DFT results

AlGaAsSb(010) (space group Pmm2), 18.8 Å thin film | DFT-HSE06 | electron affinity: 3.95 eV
Bi$_{2}$S$_{2}$Se (space group R$\bar{3}$m), sheet, layer number N = 1 | HSE06+D3 | electron affinity: 5.12 eV
Pb$_{5}$S$_{2}$SeTe$_{2}$(010) (space group C2/m), 4.4 Å thin film | DFT-HSE06 | electron affinity: 3.08 eV
Pb$_{2}$MgSe$_{3}$(10$\bar{1}$0) (space group P$\bar{3}$m1), 7.2 Å thin film | DFT-PBEsol | electron affinity: 3.87 eV
Cs$_{5}$F$_{4}$Cl(110) (space group C2/m), 8.1 Å thin film | r²SCAN+SOC | electron affinity: 0.48 eV
Ni$_{2}$TiZrGe$_{2}$(11$\bar{2}$0) (space group R3m), 4.0 Å thin film | DFT-HSE06 | electron affinity: 3.45 eV
NaAgC2 (space group P4/mmm), (110) surface, 7.9 Å film | DFT-r2SCAN | electron affinity: 3.56 eV
In2SnSe (space group I-42d), (110) surface, 9.0 Å film | DFT-PBEsol | electron affinity: 3.94 eV
NaCN$_{4}$H$_{3}$O (space group Pmma), sheet, layer number N = 1 | MS1 | electron affinity: 1.32 eV
PtSnO$_{4}$(110) (space group I4$_{1}$md), 9.3 Å thin film | HISS+SOC | electron affinity: 5.87 eV
Tl2ZnF4 (space group I4/mmm), (100) surface, 8.2 Å film | HISS | electron affinity: 2.03 eV
Na$_{2}$CN$_{2}$(010) (space group C2/m), 19.8 Å thin film | DFT-PBEsol | electron affinity: 1.43 eV